Simulation summary

Calculations on Al on Si's site next to Si on N's site in β-Si3N4 (P63/m) (charge +1, spin 1/2, on the N site with 3 Si at a mean 1.73 Å, about C1 symmetry, nucleus: Si with 4 N at 1.71 to 1.76 Å, 4.13 Å from the atom with the most spin) with HSE06 (remark: this charge is never the stable one; the isotropic part lacks core polarization) yield an isotropic hyperfine interaction with the ²⁹Si nucleus of -14.0 MHz and a ²⁹Si anisotropic hyperfine parameter b (with A∥ = a + 2b) of -1.66 MHz.
Calculations on the S–Te complex (S_Si–Te_Si) in silicon (Si) (charge +1, spin 1/2, about Cs symmetry, nucleus: Si with 1 S at 2.31 Å and 3 Si at 2.33 to 2.35 Å, with the most spin, mean of 2 alike) with PBEsol on HSE06 geometries (remark: probably depends on the cell's size; sensitive to the k-mesh; the isotropic part lacks core polarization) yield an isotropic hyperfine interaction with the ²⁹Si nucleus of -16.8 MHz and a ²⁹Si anisotropic hyperfine parameter b (with A∥ = a + 2b) of -7.03 MHz.
With PBEsol on HSE06 geometries, we obtain for the Ga–Zr complex (Ga_Si–Zr_Si) in alpha-quartz silica (charge 0, spin 1/2, about C1 symmetry, nucleus: Si with 4 O at 1.61 to 1.63 Å, 3.21 Å from the atom with the most spin) (remark: HSE06, which gave the structure, may spread the hole too far; the isotropic part lacks core polarization) an isotropic hyperfine interaction with the ²⁹Si nucleus of 0.68 MHz and a ²⁹Si anisotropic hyperfine parameter b (with A∥ = a + 2b) of -0.36 MHz.
With DD-PBE0 on HSE06 geometries, we obtain for vanadium (V, which isn't a vacancy) on Si's site next to a vacancy of C in 4H-SiC (P63mc) (4H polytype, charge -2, spin 1/2, on the hexagonal site of C and the quasi-cubic site of Si, about Cs symmetry, nucleus: Si with 4 C at 1.85 to 1.90 Å, 2.99 Å from the atom with the most spin, mean of 2 alike) (remark: the isotropic part lacks core polarization) an isotropic hyperfine interaction with the ²⁹Si nucleus of -23.2 MHz and a ²⁹Si anisotropic hyperfine parameter b (with A∥ = a + 2b) of -0.86 MHz.
With DD-PBE0 on HSE06 geometries, we obtain for the Be–Si complex (Be_Al–Si_Al) in aluminum nitride (AlN) (charge +1, spin 1/2, about Cs symmetry, nucleus: Si with 4 N at 1.77 to 1.78 Å, part of the defect, 4.97 Å from the atom with the most spin) (remark: the isotropic part lacks core polarization) an isotropic hyperfine interaction with the ²⁹Si nucleus of -0.61 MHz and a ²⁹Si anisotropic hyperfine parameter b (with A∥ = a + 2b) of -0.35 MHz.
Calculations on Ca on Al's site next to Si on Al's site in alpha-Al2O3 (R-3c) (charge -1, spin 1/2, about C1 symmetry, nucleus: Si with 3 O at 1.67 to 1.75 Å, part of the defect and with the most spin) with HSE06 (remark: this charge is never the stable one; the isotropic part lacks core polarization) yield an isotropic hyperfine interaction with the ²⁹Si nucleus of -2496 MHz and a ²⁹Si anisotropic hyperfine parameter b (with A∥ = a + 2b) of -47.7 MHz.
With HSE06, we obtain for B on Si's site next to P on Si's site in Si2N2O (Cmc21) (charge -1, spin 1/2, about C1 symmetry, nucleus: Si with 1 O at 1.63 Å and 3 N at 1.71 to 1.73 Å, 4.65 Å from the atom with the most spin) (remark: this charge is never the stable one; the isotropic part lacks core polarization) an isotropic hyperfine interaction with the ²⁹Si nucleus of -13.8 MHz and a ²⁹Si anisotropic hyperfine parameter b (with A∥ = a + 2b) of -1.36 MHz.
Calculations on the Mg–Si complex (Mg_B–Si_B) in zinc-blende boron nitride (charge +1, spin 1/2, about Cs symmetry, nucleus: Si with 4 N at 1.65 to 1.69 Å, part of the defect, 4.29 Å from the atom with the most spin) with HSE06 (remark: the isotropic part lacks core polarization) yield an isotropic hyperfine interaction with the ²⁹Si nucleus of 1.29 MHz and a ²⁹Si anisotropic hyperfine parameter b (with A∥ = a + 2b) of -0.43 MHz.